Simulation summary

compound	space group	method	result
CoRh	Pm-3m	r²SCAN	smallest unscreened plasma frequency for any polarisation direction 6.94 eV; maximum plasma frequency over all directions 6.94 eV; square root of the Fermi-surface average of v_F² 6.21 10⁵ m/s; bulk resistivity times mean free path, ρ_0λ 7.2 10⁻¹⁶ Ω m²; (ρλ)_min (best transport axis) 7.2 10⁻¹⁶ Ω m²; resistivity–mean free path product along the least favorable axis 7.2 10⁻¹⁶ Ω m²
ordered Mg0.75Zn0.25Pt	P4/mmm	r²SCAN	smallest unscreened plasma frequency for any polarisation direction 6.14 eV; maximum plasma frequency over all directions 7.53 eV; square root of the Fermi-surface average of v_F² 11.00 10⁵ m/s; bulk resistivity times mean free path, ρ_0λ 13.0 10⁻¹⁶ Ω m²; (ρλ)_min (best transport axis) 10.0 10⁻¹⁶ Ω m²; resistivity–mean free path product along the least favorable axis 15.2 10⁻¹⁶ Ω m²
Ca	Im-3m	r²SCAN	smallest unscreened plasma frequency for any polarisation direction 4.79 eV; maximum plasma frequency over all directions 4.79 eV; square root of the Fermi-surface average of v_F² 4.96 10⁵ m/s; bulk resistivity times mean free path, ρ_0λ 11.2 10⁻¹⁶ Ω m²; (ρλ)_min (best transport axis) 11.2 10⁻¹⁶ Ω m²; resistivity–mean free path product along the least favorable axis 11.2 10⁻¹⁶ Ω m²
Zr5BeIn3	P63/mcm	r²SCAN	smallest unscreened plasma frequency for any polarisation direction 1.57 eV; maximum plasma frequency over all directions 3.85 eV; square root of the Fermi-surface average of v_F² 2.15 10⁵ m/s; bulk resistivity times mean free path, ρ_0λ 18.1 10⁻¹⁶ Ω m²; (ρλ)_min (best transport axis) 8.6 10⁻¹⁶ Ω m²; resistivity–mean free path product along the least favorable axis 40.1 10⁻¹⁶ Ω m²
Sn5Ni2Na5As6	P3m1	r²SCAN	smallest unscreened plasma frequency for any polarisation direction 0.20 eV; maximum plasma frequency over all directions 2.65 eV; square root of the Fermi-surface average of v_F² 4.24 10⁵ m/s; bulk resistivity times mean free path, ρ_0λ 49.0 10⁻¹⁶ Ω m²; (ρλ)_min (best transport axis) 32.8 10⁻¹⁶ Ω m²; transport spin polarization (negative if minority spins dominate) 0.0 %
AuPd6Tb	Fm-3m	r²SCAN	smallest unscreened plasma frequency for any polarisation direction 4.67 eV; maximum plasma frequency over all directions 4.67 eV; square root of the Fermi-surface average of v_F² 4.63 10⁵ m/s; bulk resistivity times mean free path, ρ_0λ 12.6 10⁻¹⁶ Ω m²; (ρλ)_min (best transport axis) 12.6 10⁻¹⁶ Ω m²; resistivity–mean free path product along the least favorable axis 12.6 10⁻¹⁶ Ω m²
VCoGa8	Pm-3m	r²SCAN	smallest unscreened plasma frequency for any polarisation direction 4.06 eV; maximum plasma frequency over all directions 4.06 eV; square root of the Fermi-surface average of v_F² 7.01 10⁵ m/s; bulk resistivity times mean free path, ρ_0λ 21.1 10⁻¹⁶ Ω m²; (ρλ)_min (best transport axis) 21.1 10⁻¹⁶ Ω m²; resistivity–mean free path product along the least favorable axis 21.1 10⁻¹⁶ Ω m²
SnBi2	R3m	r²SCAN	smallest unscreened plasma frequency for any polarisation direction 0.46 eV; maximum plasma frequency over all directions 1.27 eV; square root of the Fermi-surface average of v_F² 4.09 10⁵ m/s; bulk resistivity times mean free path, ρ_0λ 195.7 10⁻¹⁶ Ω m²; (ρλ)_min (best transport axis) 144.2 10⁻¹⁶ Ω m²; resistivity–mean free path product along the least favorable axis 684.4 10⁻¹⁶ Ω m²